Simulation summary

We ran r2SCAN on Ti2CAs in R-3m and found that its energy of formation is -1.0 eV per atom.

We ran SevenNet-0 (machine-learned potential) on NiI in Fm$\bar{3}$m and found that its energy of formation is 0.3 eV per atom.

When NiPtSi$_{4}$ in R$\bar{3}$m is calculated with r2SCAN, the energy of formation is -0.4 eV per atom.

We ran PBEsol on AlTi$_{3}$Ru$_{4}$ in Im$\bar{3}$m and found that its energy of formation is -0.8 eV per atom.

We ran r2SCAN on Li$_{2}$NaSb in Fm$\bar{3}$m (remark: doubtful: it includes the strain energy of another functional's geometry) and found that its energy of formation is -0.7 eV per atom.

When LaNiBN in P4/nmm is calculated with PET-OMat-S (machine-learned potential), the energy of formation is -1.0 eV per atom.

We ran MACE-MPA-0 (machine-learned potential) on AuLuGe in P6$_{3}$mc and found that its energy of formation is -0.8 eV per atom.

We ran PBEsol on La$_{4}$P$_{3}$Te in Pm$\bar{3}$m and found that its energy of formation is -1.5 eV per atom.

When CsCl-type AuLu is calculated with PET-OMAD-S (machine-learned potential), the energy of formation is -0.9 eV per atom.

We ran PBEsol on Mg$_{2}$CaSb$_{2}$ in P$\bar{3}$m1 and found that its energy of formation is -0.7 eV per atom.

When half-Heusler NiTiGe is calculated with PBEsol, the energy of formation is -0.7 eV per atom.

When ordered Ga$_{0.5}$Al$_{0.5}$P in P3m1 is calculated with PBEsol, the energy of formation is -0.5 eV per atom.